First-principles data

| Formula | Space group | System | Method | Remark | Result |
|---|---|---|---|---|---|
| hexagonal TaN (tantalum nitride) | P-62m, #189 | ε polymorph, slip plane (01-10), shear direction [2-1-10], all other stresses zero | DFT-r2SCAN | this method missed its lab check | theoretical shear strength at the first true-stress peak 36.2 GPa; τ_ideal/G 0.210 |
| cubic AlAs (aluminum arsenide) | F-43m, #216 | sheared along [-1-12] on (111), cell otherwise free to relax | DFT-PBEsol | the same calculation in r2SCAN missed its lab check; in r2SCAN an instability sets in before the peak | theoretical shear strength at the first true-stress peak 9.83 GPa |
| trigonal SnS2 (tin sulfide) | P-3m1, #164 | 1T phase, slip plane (0001), shear direction [1-100], remaining stresses relaxed to zero | r2SCAN+rVV10 | this method missed its lab check; the indices depend on the axes' setting, which may be turned 180° about c from the usual one | theoretical shear strength at the first true-stress peak 0.38 GPa; τ_ideal/G 0.039 |
| cubic AlN (aluminum nitride) | F-43m, #216 | sheared along [11-2] on (111), cell otherwise free to relax | DFT-r2SCAN | this method missed its lab check | theoretical shear strength at the first true-stress peak 13.2 GPa; τ_ideal/G 0.141 |
| cubic Ru | Fm-3m, #225 | relaxed (111)[11-2] shear, constant hydrostatic P = 4 GPa, stress and strain measured from the pressurized state | RPBE | not checked against measurements; in r2SCAN an instability sets in before the peak | theoretical shear strength at the first true-stress peak 22.2 GPa; engineering shear strain at peak shear stress 21 % |
| ZrN | Fm-3m | under a constant hydrostatic pressure of 8 GPa, in shear on (110) along [1-10], other stresses relaxed, stress and strain counted from the hydrostatic state | RPBE | not checked against measurements; in r2SCAN an instability sets in before the peak | theoretical shear strength at the first true-stress peak 27.7 GPa; engineering shear strain at peak shear stress 21 % |
| orthorhombic HfO2 (hafnium oxide) | Pca21, #29 | polar orthorhombic, shortest axis b and longest a, shear system (001)[100], other five stress components relaxed | HSE06 on r2SCAN geometries | the same calculation in r2SCAN missed its lab check; the functionals may not fail in the same way | ideal shear strength (estimated at the r2SCAN peak strain) 5.10 GPa |
| SiC | F-43m | in shear on (110) along [001], other stresses relaxed | DFT-r2SCAN | this method missed its lab check | theoretical shear strength at the first true-stress peak 55.1 GPa; τ_ideal/G 0.210 |
| BaTiO3 | P4mm | tetragonal perovskite structure, in shear on (010) along [101], other stresses relaxed | HSE06 on r2SCAN geometries | the same calculation in r2SCAN missed its lab check; in r2SCAN the structure is unstable, or nearly so, even before it's strained; the structure may change to another form before the highest stress; the functionals may not fail in the same way; earlier instabilities weren't tested | ideal shear strength (estimated at the r2SCAN peak strain) 11.8 GPa |
| hexagonal CdSe (cadmium selenide) | P63mc, #186 | wurtzite phase, under pure shear stress on the (10-10) plane in the [-12-10] direction | HSE06 on r2SCAN geometries | the same calculation in r2SCAN missed its lab check | ideal shear strength (estimated at the r2SCAN peak strain) 2.76 GPa |
| SrF2 | Fm-3m | fluorite-type structure, in shear on (001) along [110], other stresses relaxed | DFT-r2SCAN | this method missed its lab check; in r2SCAN an instability sets in before the peak | theoretical shear strength at the first true-stress peak 6.34 GPa; τ_ideal/G 0.192 |
| hexagonal VSi2 (vanadium silicide) | P6222, #180 | C40 structure, (11-21)[-12-1-3] shear, all other stress components relaxed | RPBE | the same calculation in r2SCAN missed its lab check | theoretical shear strength at the first true-stress peak 20.1 GPa |